compound, space group, method, calculated minimum direct band gap [eV], density [g/cm³], energy above the convex hull of competing phases [meV per atom]
CsNaLu2O4, R-3m, HSE06, 4.39, 7.67, 18